Calculated properties

MgCd3Te4 (P-43m) was studied in PBE+D3 (remark: doubtful: it includes the strain energy of another functional's geometry), where its energy of mixing from CdTe and MgTe in the F-43m structure equals -0.307 meV/atom.